Compound & Symmetry & System & Functional & Remark & Result \\
\hline
beta-Ga2O3 & C2/m & Mo on Ga's site, charge +2, spin 1/2, on the Ga site with 6 O at a mean 2.00 Å, about Cs symmetry, nucleus: Ga with 4 O at 1.81 to 1.94 Å, 3.38 Å from the atom with the most spin & HSE06 hybrid DFT & - & ⁶⁹Ga quadrupole coupling constant 33.4 MHz; quadrupolar asymmetry parameter η_Q 0.08; ∫(ρ↑ − ρ↓) dV over the atom's Voronoi cell 0.000 electrons \\
HfSiO4 & I41/amd & Si on Hf's site next to interstitial H, charge 0, spin 1/2, about C1 symmetry, nucleus: O with 2 Si at 1.66 to 1.70 Å and 1 Hf at 2.35 Å, 1.7 Å from the atom with the most spin & HSE06 hybrid DFT & this charge is never the stable one & smallest-magnitude principal value of the ¹⁷O hyperfine tensor -58.0 MHz; ¹⁷O principal hyperfine coupling constant (middle by magnitude) -58.2 MHz; largest-magnitude principal value of the ¹⁷O hyperfine tensor -81.4 MHz; A_iso^core(¹⁷O) 4.96 MHz \\
bare NiAl(110) & - & ordered monolayer of the carboxylic acid C9H18O2 (R-COOH → RCOO* + ½ H2, R = octyl), 3.46 molecules per nm², 2 per cell & r²SCAN+rVV10 on rev-vdW-DF2 geometries & this kind of calculation missed its lab check; such changes were mostly too negative & WF shift vs. uncoated substrate -1.73 eV \\
amorphous gallium-zinc oxide (5:1 Ga:Zn) & - & Ga atom (bonded to 4 O; 3.05 Å from the defect) at interstitial H (charge +1; as a hydroxyl; nearest metals Ga at 2.4 Å, Ga at 2.5 Å, Ga at 2.5 Å, Zn at 3.0 Å and Ga at 3.1 Å) & r2SCAN meta-GGA & such values missed their lab check; a learned potential made the glass & nuclear quadrupole coupling constant C_Q of ⁷¹Ga -11.6 MHz; η_Q 0.87 \\
isolated slab with 6 metal-atom layers built from bulk P42/nmc Hf₀.₅Zr₀.₅O₂ in the (101) orientation & - & indexed on a 3.6 × 3.6 × 5.2 Å cell, Hf and Zr in alternate planes, with 2 H2O taken up on each face, doped with 2 Gd for Hf and 1 O vacancy per 45 Å² cell, dopants in the middle layers & r²SCAN+rVV10 & not checked against measurements; sensitive to the arrangement of H; its sign can depend on which middle layer the dopants took & vacuum-level step of the doped film minus that of the undoped film (each as the originally higher-level face minus the other) 0.27 eV \\
clean RuAl(110) & - & C atom (bonded to H, 2 C and Ru; C-C 1.42 to 1.43 Å, C-Ru 2.30 Å; one of 5 alike) of intact adsorbed RuCp2, adsorbed at a surface density of 1.00 × 10¹⁴ per cm² & RPBE ΔSCF on r²SCAN+rVV10 geometries & its lab check passed, but had no case like this; partly dissociated, with a bond stretched by over 18%; at best metastable, as a reacted form is lower & BE(C 1s) relative to the Fermi edge with single-line experimental calibration 284.60 eV \\
bimolecular oxidative-addition reaction between Pt(CH₃)₂(CO)(g) and SiH₂Cl₂(g) producing PtH(SiHCl₂)(CH₃)₂(CO)(g) & - & - & PBE0-D3(BJ)//ωB97X-D3(BJ) & the same calculation in ωB97M-V missed its lab check on transition metals' reaction enthalpies; the bond is only partly broken in the product & enthalpy of reaction at 298 K -92.8 kJ mol⁻¹ \\
the aqueous cleavage of the In-O bond of In(OH)2(H2O)-OSi(OH)3 (a cluster model of a silicate of In) by HCl & - & 3 further explicit waters, etchant at 1 mol/L, its parts already together, a path on which the metal first binds the new group & ωB97M-V/SMD//B3LYP-D4 & this method missed its lab check; includes the metal's uptake of water; the metal may hold too few waters; forms with a further bridge, which can be much lower, were left out & electronic energy ΔE of the prereaction complex referenced to the free reactants -150.4 kJ mol⁻¹; electronic energy of the first transition state (In-Cl bond formation) relative to the separated reactants -131.6 kJ mol⁻¹; relative electronic energy of IM1 with the bond uncleaved and a new non-water group on the metal center (separated reactants as zero) -168.8 kJ mol⁻¹; TS2 electronic energy (2 × H transfer, vs. free reactants) -125.9 kJ mol⁻¹; electronic energy of the second intermediate (bond intact, new non-water ligand on the metal) relative to separated reactants -147.7 kJ mol⁻¹; electronic energy of the third saddle point (In-O breaking) relative to the separated-reactant limit -137.0 kJ mol⁻¹ \\
AlN(101̄0) with all Al on-top sites singly occupied by NH₂ and all N on-top sites by H & - & band of the Al-N stretch of NH2 bonded to Al (mixed with the rock of NH2 bonded to Al; motion of the slab's own bonds; 5 modes per cell) at the reacting site after the step N-H* + MoO2Cl2 → N-MoO2Cl* + HCl, 0.9 nm² per periodic cell & r²SCAN+rVV10 & the product may have lower forms & mean harmonic wavenumber weighted by IR intensity 745 cm-1; harmonic freq. (deuterated, H → D) 691 cm-1 \\
Si₂H₆(ads) → SiH₃SiH₂(ads) + H(ads) on Si-terminated IrSi(011), axes b < a < c, at an F precoverage of 5.1 nm⁻² & - & slab cell with a surface area of 1.57 nm² & harmonic transition-state theory on r²SCAN+rVV10//rev-vdW-DF2 & the same calculation in rev-vdW-DF2 missed its lab check on clean surfaces' barriers; any barrier to entering the layer is left out & log10 γ (reaction probability per gas-phase collision with the surface, no blocking by the layer, 300 °C) 0.0 \\
SiO₂(101) (α-cristobalite, 4.9 single silanols/nm²) & - & band of the bend of OH bonded to Si (the lower in wavenumber of 2 such; one mode per cell) at the reacting site after the step O-SiMe3* + SiH(NMe2)3 → O-SiH(NMe2)2* + SiMe3(NMe2) (earlier: SiMe3(NMe2) binds at O-H and loses NMe2 as HNMe2), 1.6 nm² per periodic cell & rev-vdW-DF2 & not checked against measurements; the product may have lower forms & infrared band strength per cell for out-of-plane polarisation 15 km/mol \\
4H-carborundum & - & C_Si–O_C, 4H polytype, charge +1, Cs symmetry, local vibrational mode: the highest of 3, mostly of atoms other than the defect's C and O, in a phonon gap & r2SCAN meta-GGA & its lab check passed, but had no case like this & ω_harm 716 cm-1; harmonic wavenumber ν̃ with the defect's carbon-12 atom replaced by carbon-13 715 cm-1; harmonic frequency with one ¹²C atom 1.58 Å from the defect's C replaced by ¹³C 707 cm-1 \\
BN (boron nitride) & F4̄3m, no. 216 & C_B–V_B, charge +1, spin 3/2, about Cs symmetry, nucleus: B with 4 N at 1.52 to 1.59 Å, 4.08 Å from the atom with the most spin, mean of 2 alike & r²SCAN on HSE06 geometries & - & ∫(ρ↑ − ρ↓) dV over the atom's Voronoi cell -0.008 electrons \\
2H-tungsten(IV) sulfide & - & C_S–C_S, 2H polytype, at the measured lattice, charge 0, D3h symmetry, local vibrational mode: the highest of 5, shared by the defect's C and C, 2-fold degenerate & r2SCAN meta-GGA & - & proportion of the vibrational mode's kinetic energy carried by the other atom of the defect's C pair 0.48; fraction of the mode's kinetic energy on one of the two C atoms of the defect 0.47 \\
surface reaction Ti(CH₃)Cl₂* → TiCl₂* + CH₃* on C54 TiSi₂(131) (Si/Ti termination, a < b < c setting) & - & - & rev-vdW-DF2 & - & breaking Ti-C bond distance at the TS 2.82 Å; magnitude of the imaginary vibrational wavenumber at the saddle point, slab kept rigid 172 cm-1; q_ads(TS), net Bader charge -0.64 e; zero-point energy correction to the forward activation energy 0.02 eV \\
HfH(CH₃O)₃ + AlH₃ → HfH₂(CH₃O)₂ + AlH₂(CH₃O) (gas-phase ligand exchange) & - & - & CCSD(T)//ωB97X-D3(BJ) & not checked against measurements & enthalpy of reaction at 298 K 51.0 kJ mol⁻¹ \\
amorphous indium-gallium oxide (1:2 In:Ga) & - & O atom (bonded to 3 In and 1 Ga; 2.80 Å from the defect) at an O vacancy (charge +2; the missing O was bonded to 2 In and 2 Ga; nearest metals In at 2.0 Å, Ga at 2.3 Å, Ga at 2.4 Å, In at 2.5 Å and In at 3.5 Å) & HSE06 on r²SCAN geometries & such values missed their lab check; a learned potential made the glass & C_Q(¹⁷O) 2.26 MHz \\
antipolar orthorhombic (Pbca) ZrO2 with Nd on 6.25% of the cation sites and compensating vacancies on 1.56% of the O sites & - & clamped to the polar phase's (001) plane at +2% biaxial strain, in its own lowest orientation, one quasi-random Zr30Nd2O63 cell & r²SCAN+rVV10 & - & cell volume normalized per cation site 34.86 Å^3; σ_∥ (mean in-plane stress, tensile positive) 6.4 GPa \\
zircon-type ZrSiO₄ & - & Clᵢ center & HSE06 hybrid DFT & a lower state may be missing; the host's gap may be too narrow; this method missed its lab check & (4+/3+) charge transition level above the VBM 0.47 eV; (4+/3+) charge transition level below the CBM 5.98 eV; (3+/1+) charge transition level above the VBM 1.67 eV; (3+/1+) charge transition level below the CBM 4.79 eV; (1+/1-) charge transition level above the VBM 2.60 eV; (1+/1-) charge transition level below the CBM 3.86 eV \\
Cu (copper) & Fm3̄m, no. 225 & migration of the Br interstitial, kick-out path with Br replacing Cu, in 1 bar HBr + 1 bar H₂, treated as a dilute solid solution with no compound precipitation & r²SCAN + harmonic transition-state theory & not checked against measurements; the small cell strains the interstitial, raising its energy; the small cell strains the saddle, raising its energy; one saddle of the network is mostly a move of host atoms, with an assumed prefactor; one hop wasn't confirmed by a DFT saddle, so a barrier may be higher & log10 permeability in atoms/(m·s) at 100 °C -68.8; log10 permeability in atoms/(m·s) at 400 °C -30.3; log10 permeability in atoms/(m·s) at 800 °C -12.3 \\
reaction Al(N(CH3)2)3I* → Al(N(CH3)2)2I* + N(CH3)2* on Al/Cu-terminated θ-CuAl2(101) & - & - & r²SCAN+rVV10//rev-vdW-DF2 & the same calculation in rev-vdW-DF2 missed its lab check & activation barrier relative to the adsorbed reactant 0.12 eV \\
hydroxyl-covered monoclinic HfO₂(001) with a bridging OH density of 7.6 × 10¹⁴ cm⁻² & - & O atom (bonded to C; accepting an H bond from O) of intact adsorbed CO2, adsorbed at a surface density of 0.95 × 10¹⁴ per cm² & HSE06 ΔSCF on r²SCAN+rVV10 geometries & not checked against measurements; a bond of the surface opens & O 1s core-electron binding energy shift (ΔCEBE) relative to O bound to C in an isolated CO₂ molecule -5.14 eV \\
NiSi₂ (nickel disilicide) & Fm3̄m, no. 225 & Oᵢ center, lowest-energy site, O coordinated by 2 Si and 1 Ni, relative to gas-phase O₂ & r²SCAN+rVV10 on rescaled r²SCAN geometries & not checked against measurements & heat of solution without zero-point correction -1.07 eV; energy of dissolution (r2SCAN ZPVE included) -1.02 eV \\
O adatom on Rh(111) already carrying 3.0 CHC species/nm² & - & slab cell with a surface area of 1.01 nm² & rev-vdW-DF2 & this method missed its lab check on clean surfaces & E_f (vs. H₂O(g), H₂(g)) 0.39 eV; change in adsorption energy relative to the clean surface (positive = weaker binding) 0.18 eV \\